Simulation summary

Within HISS, Ga4Al3P3Sb4 (R3m) is found to have a volume of 24.8 Å³/atom.

Ag2PdY3 (P4/mmm) was studied in PBEsol, where its volume equals 22.2 Å³/atom.

Within MACE-MPA-0 (machine-learned potential), Zr6CdAg (Pm-3) is found to have a volume of 21.3 Å³/atom.

Within PBEsol, BeMg3S4 (I-42m) is found to have a volume of 20.2 Å³/atom.